DFT results

r²SCAN+U run on monoclinic MnAlF7 [#5] (remark: the crystal is unstable) finished: F2 release energy = 1.87 eV per molecule